monoclinic zirconia in P2$_{1}$/c, defect pair of a Si substitutional on Zr and a Sc substitutional on Zr, charge -1, atom: Si with 4 O at 1.64 to 1.72 Å, part of the defect by r²SCAN ΔSCF (remark: such values missed their lab check; the frozen core may make Si's shifts 10 to 20% too large) => Si 2p core-level shift with respect to Si_Zr in the 0 charge state -0.33 eV, initial-state Si 2p binding-energy shift with respect to the Si_Zr defect with charge 0 -0.34 eV, final-state component of the Si 2p CLS (vs. Si_Zr with q = 0) 0.01 eV
a single C adatom on Mo(100) by DFT-PBEsol (remark: probably depends on the cell's size) => shortest interatomic distance to Mo at the equilibrium adsorption site (lowest in energy) 2.13 Å, vertical adatom height in the most favourable adsorption site, referenced to the clean surface's outermost atom 0.60 Å, Bader charge in the ground-state adsorption site -1.29 e, adatom local spin magnetic moment, magnitude, by Hirshfeld analysis at the energetically most favourable site 0.00 μB
N on Si's site with added H near the interface of nitrided SiO2 on Si(001), 2.6 Å into the Si from interface 1 by DFT-HSE06 (remark: one site in one model; includes a wider rearrangement of the stack; not checked against measurements) => hydrogen binding energy relative to its interstitial position 8.6 Å into the silicon (Fermi energy at the conduction-band minimum of Si, positive if favourable) 2.43 eV
monoclinic hafnium oxide in P2$_{1}$/c, defect pair of a Zr substitutional on Hf and a W substitutional on Hf, charge +1, spin 1/2, about C1 symmetry, nucleus: O with 1 W at 2.09 Å and 3 Hf at 2.19 to 2.31 Å, 2.09 Å from the atom with the most spin by PBEsol on HSE06 geometries => ¹⁷O isotropic hyperfine coupling constant 1.27 MHz, A$_{dip}$(¹⁷O) (A∥ = A$_{iso}$ + 2A_dip) -5.71 MHz, ¹⁷O quadrupole coupling constant -2.48 MHz, site spin magnetisation (Voronoi-cell integration) 0.046 electrons
cubic scandium oxide in Ia$\bar{3}$, defect pair of a Zr substitutional on Sc and a N substitutional on O, C1 geometry, q = -2 by DFT-r2SCAN => average distance between the defect N atom and 3 neighboring Sc atoms 2.091 Å, total spin magnetic moment 0 μB
4H-silicon carbide in P6$_{3}$mc, defect pair of a Mg substitutional on Si and a B substitutional on Si, 4H polytype, charge +1, spin 1, on the quasi-cubic site of Si and the quasi-cubic site of Si, about C1 symmetry, nucleus: Si with 4 C at 1.85 to 1.88 Å, 1.85 Å from the atom with the most spin by DFT-HSE06 (remark: the isotropic part lacks core polarization) => ²⁹Si isotropic hyperfine coupling constant 14.3 MHz, b(²⁹Si) (A∥ = a + 2b) 0.23 MHz
vacancy-compensated Be-doped Pca2₁ Hf$_{0.5}$Zr$_{0.5}$O$_{2}$, Be on 3.12% of cation sites and vacancies on 1.56% of O sites, polar-phase (111) in-plane lattice, ε$_{∥}$ = 0%, this phase in its lowest-energy epitaxial orientation, single quasirandom Zr$_{16}$Hf$_{15}$BeO$_{63}$ supercell by DFT-PBEsol (remark: not checked against measurements) => shortest edge length of the pseudo-cubic unit cell 5.040 Å, b$_{pc}$ (a$_{pc}$ ≤ b$_{pc}$ ≤ c$_{pc}$) 5.069 Å, largest of the three pseudocubic cell lengths 5.238 Å
near-interfacial V_O defect with one N atom added, a-La$_{2}$O$_{3}$ on a-HfO$_{2}$, 0.5 Å deep in a-HfO$_{2}$, measured from interface 1 by DFT-r2SCAN (remark: one site in one model; not checked against measurements) => dissociation energy for release of a free N atom, defect charge q = 0 in both initial and final states 6.13 eV, dissociation energy for release of a free N atom, defect charge q = -1 in both initial and final states 8.90 eV, energy gain on capture of a free N atom (positive if bound), Fermi level at the a-La$_{2}$O$_{3}$ conduction band minimum 8.90 eV
F/H-terminated AlN(10$\bar{1}$0) (F on every top Al, H on every top N) in which 2.2 N nm⁻² have each been exchanged for 3 F, reaction N(surface) + 3 HF(g) → 3 F(surface) + NH3(g), 0.93 nm² slab cell by r²SCAN+rVV10 (remark: not checked against measurements; a rebuilt layer, which a real surface needn't reach) => coverage-averaged reaction energy, 0 → this coverage -3.10 eV, mean reaction energy between 1.1 nm⁻² and this coverage -3.83 eV
CH$_{2}$CCH on Al/Rh-terminated RhAl(110) with 5.9 preadsorbed Al(CH$_{3}$) per nm², slab cell with a surface area of 1.01 nm² by rev-vdW-DF2 (remark: an adsorbed state may be short-lived) => minimum bond length from adsorbed-species carbon to surface rhodium 2.10 Å, minimum bond length from adsorbed-species carbon to surface aluminum 2.24 Å, length of the longest C-H bond within the adsorbed species 1.11 Å, longest intra-adsorbate C-C bond length 1.41 Å
SiH$_{3}$(NiPr$_{2}$) on the clean wurtzite ZnO(10$\bar{1}$0) surface, molecularly adsorbed at 0.75 per nm² by rev-vdW-DF2//r²SCAN+rVV10 (remark: not checked against measurements; at best metastable, as a reacted form is lower in r2SCAN+rVV10) => E$_{ads}$ (negative for stable adsorption) -1.18 eV
rhombohedral perovskite lanthanum aluminate, Mg substitutional on Al, M$_{tot}$ = 2 μ_B at q = +1, M$_{tot}$ = 1 μ_B at q = 0 by DD-r²SCAN (remark: such values missed their lab check) => vertical photoluminescence energy for electron capture at charge +1 4.19 eV, vertical optical transition energy for hole ionization at q = +1 2.06 eV
otherwise bare InP(110), reaction H* + H* → H2(g) (recombinative desorption) at two top atoms that face each other across a trough (In-H and P-H), in-plane supercell area 1.47 nm² by rev-vdW-DF2//r²SCAN+rVV10 (remark: not checked against measurements) => reaction energy to the separated products -0.14 eV, ΔE$_{r}$ to the adsorbed product state, prior to desorption -0.21 eV, desorption energy of the gaseous product 0.07 eV
reaction CH4* → CH3* + H* on Si-terminated tetragonal WSi2(112) precovered with 4.8 CH3 per nm², slab cell with a surface area of 1.24 nm² by harmonic transition-state theory on RPBE//rev-vdW-DF2 => log10 of the forward rate constant in s⁻¹ at 200 °C -16.3, log10 of the forward rate constant in s⁻¹ at 300 °C -11.7, log10 of the forward rate constant in s⁻¹ at 400 °C -8.4, log10(k$_{rev}$/s⁻¹) at 300 °C, per site at unit coverages 0.7, decadic logarithm of the reactive sticking coefficient at 300 °C in the absence of blocking by the layer -25.8
V at the coincidence interface of Rh(111) with Al-terminated α-Al2O3(0001), substituting on the most open Rh site, one solute atom per 0.75 nm², matched at 3:1 surface cells, rotated by 30°, Al2O3 strained by -2.2% and -2.2% by DFT-r2SCAN (remark: not checked against measurements; an idealized interface, with no sites tried inside the Al2O3; the cell's two interfaces act on each other across the thin layer; the host has moments that may be an artifact) => segregation energy relative to a substitutional site in bulk Rh (negative = favorable segregation) -0.23 eV
free-standing (111) slab of polar orthorhombic (Pca21) Hf$_{0.5}$Zr$_{0.5}$O$_{2}$ with 6 cation layers, polar axis c, Hf and Zr in alternate planes, with 1 × (OH⁻ added on the positive face and H⁺ added on the negative face), doped with 1 Si for Hf per 45 Å² cell, dopants in the middle layers by r²SCAN+rVV10 (remark: not checked against measurements) => dissolution energy of SiO2 (α-cristobalite) with formation of monoclinic HfO$_{2}$ 2.155 eV per Si
amorphous Ga-Zn oxide (Ga:Zn = 2:1), Zn atom (bonded to 4 O at 1.88 to 2.14 Å), defect-free, quenched sample 4 by DFT-r2SCAN (remark: such values missed their lab check; a learned potential made the glass) => C_Q(⁶⁷Zn) 29.8 MHz, η$_{Q}$ 0.85
Ga on 1L 1T-SnS$_{2}$ (one adsorbed atom) by rev-vdW-DF2 (remark: the same calculation in r2SCAN+rVV10 missed its lab check on barriers) => hopping diffusion barrier E$_{hop}$ along the lowest-barrier direction 0.136 eV
amorphous oxide with a metal composition of In:Ga:Zn = 3:2:1, In atom (bonded to 6 O; 3.61 Å from the defect) at an O vacancy (charge +2; the missing O was bonded to 2 In, 1 Ga and 1 Zn; nearest metals In at 2.3 Å, In at 2.3 Å, Ga at 2.3 Å, Zn at 2.4 Å and Ga at 3.6 Å) by DFT-r2SCAN (remark: such values missed their lab check, which had only other elements; a learned potential made the glass; includes a lasting rearrangement of the glass) => ¹¹⁵In nuclear quadrupole coupling constant (C_Q) 217 MHz, η$_{Q}$ 0.62
AlH$_{2}$(N(CH$_{3}$)$_{2}$)* → AlH$_{2}$* + N(CH$_{3}$)$_{2}$* on the Al-terminated Ni$_{2}$Al$_{3}$(10$\bar{1}$1) surface by RPBE//rev-vdW-DF2 (remark: this method puts whole depositions too far uphill) => ΔE$_{rxn}$ (species adsorbed separately) 0.02 eV
orthorhombic Al$_{6}$Re in Cmcm, defect pair of a vacant Al site and the O interstitial, vacancy on the 8g Al site, in a hole beside the vacant site by LAK + defect scattering theory (remark: not checked against measurements; only the initial slope, as a whole at.% may add far less) => isotropic average of the dilute-limit defect resistivity per at.% 69.4 μΩ cm per at.%
amorphous In-Ga-Zn oxide (In:Ga:Zn = 3:1:2), O atom (bonded to 2 In and 1 Zn; 3.94 Å from the defect) at an O vacancy (charge +2; the missing O was bonded to 1 In, 2 Ga and 1 Zn; nearest metals Zn at 2.2 Å, Ga at 2.3 Å, Ga at 2.4 Å, In at 2.5 Å and Zn at 3.4 Å) by DFT-r2SCAN (remark: not checked against measurements; a learned potential made the glass; without the cell's charged background, about 0.2 eV higher per unit of positive charge; with the core hole its sign may differ) => O 1s binding energy shift in the initial-state approximation, relative to the O mean in the pristine film -0.40 eV, defect-induced initial-state shift in the O 1s binding energy of the same atom -0.06 eV
cubic scandium trialuminide in Pm$\bar{3}$m, L1_2 structure, equibiaxial tension in the (100) plane with equal in-plane strains, free along the normal by DFT-r2SCAN => out-of-plane strain at 0.8% biaxial strain -0.3 %, out-of-plane strain at 2% biaxial strain -0.8 %, out-of-plane strain at 4% biaxial strain -1.7 %, out-of-plane strain at 6% biaxial strain -2.7 %, out-of-plane strain at 8% biaxial strain -3.9 %
cubic platinum dialuminide in Fm$\bar{3}$m, N at a vacancy of Pt near Pt on Al's site by r²SCAN + defect scattering theory (remark: not checked against measurements) => Δρ$_{0}$/c in the dilute limit 17.9 μΩ cm per at.%